Pd<sub>2</sub>Ca<sub>3</sub>Si<sub>2</sub> [Pbcm, orthorhombic]; r2SCAN; ρλ figure of merit along the worst transport axis: 136 ×10⁻¹⁶ Ω m²